We ran BEEF-vdW on Ga5N2As2Sb (R3m) (+2% biaxial strain in the (0001) plane) and found that its energy relative to the unstrained cell is 6.320 meV/atom and its mean in-plane stress, positive in tension is 2.471 GPa.
When Al4AsSb3 (P-4m2) (+2% uniaxial strain along [100], other dimensions held) is calculated with PET-MAD-S 1.6 (machine-learned potential), the energy relative to the unstrained cell is 3.347 meV/atom and the uniaxial stress, positive in tension is 1.927 GPa.
When RbLaIn2Cl6 (R3) (+0.8% biaxial strain in the (10-10) plane) is calculated with r2SCAN, the energy relative to the unstrained cell is 0.043 meV/atom and the mean in-plane stress, positive in tension is 0.026 GPa.
We ran mBEEF on Ba2Nb2O7 (C2/m, #12) (uniaxially strained by +1.5% along [010]) and found that its energy relative to the unstrained cell is 0.284 meV/atom and its uniaxial stress, positive in tension is 0.420 GPa.
When Sn3O4 (P21/c) (+1.2% biaxial strain in the (100) plane) is calculated with rVV10, the energy relative to the unstrained cell is 2.055 meV/atom and the mean in-plane stress, positive in tension is 1.570 GPa.
We ran r2SCAN on Mg2Hg2SSe3 (P3m1, #156) ((10-10) plane strained biaxially by -3%) and found that its energy relative to the unstrained cell is 10.56 meV/atom and its mean in-plane stress, positive in tension is -2.073 GPa.
We ran LDA on InP (indium monophosphide) (+5.4% shear deformation between [001] and [110]) and found that its energy relative to the unstrained cell is 10.22 meV/atom and its shear stress is 2.454 GPa.
We ran PET-OMAD-S (machine-learned potential) on NaSr2LaSe4 (P2/m, #10) ((001) plane strained biaxially by -0.5%) and found that its energy relative to the unstrained cell is 0.260 meV/atom and its mean in-plane stress, positive in tension is -0.297 GPa.
We ran PBEsol on BiNbO4 (Cmc21) (+2% biaxial strain in the (001) plane, other dimensions held) and found that its energy relative to the unstrained cell is 8.800 meV/atom and its mean in-plane stress, positive in tension is 4.969 GPa.
We ran BLYP on SrBiAsO6 (P312, #149) ((0001) plane strained biaxially by -2.4%) and found that its energy relative to the unstrained cell is 13.87 meV/atom and its mean in-plane stress, positive in tension is -5.974 GPa.
When BaMnWO6 (P312) (+2% uniaxial strain along [11-20], other dimensions held) is calculated with CHGNet 0.3.0 (machine-learned potential), the energy relative to the unstrained cell is 2.624 meV/atom and the uniaxial stress, positive in tension is 2.836 GPa.
When KCuCl2 (I-42d, #122) ((001) plane strained biaxially by -1.5%) is calculated with CHGNet 0.3.0 (machine-learned potential), the energy relative to the unstrained cell is 1.604 meV/atom and the mean in-plane stress, positive in tension is -0.640 GPa.
We ran PBEsol on Be2Hg2STe3 (Pmm2, #25) (-3% biaxial strain parallel to (001), zero out-of-plane strain) and found that its energy relative to the unstrained cell is 18.08 meV/atom and its mean in-plane stress, positive in tension is -4.045 GPa.
When KAgO2 (C2/c, #15) ((001) plane strained biaxially by +1.5%) is calculated with PBEsol, the energy relative to the unstrained cell is 1.223 meV/atom and the mean in-plane stress, positive in tension is 0.639 GPa.
We ran LDA on Mg2STe (R3m, #160) (+3% shear deformation between [1-100] and [0001]) and found that its energy relative to the unstrained cell is 0.827 meV/atom and its shear stress is 0.327 GPa.
We ran LDA on TiSiC2 (R3m, #160) ((0001) plane strained biaxially by +2%) and found that its energy relative to the unstrained cell is 11.64 meV/atom and its mean in-plane stress, positive in tension is 8.004 GPa.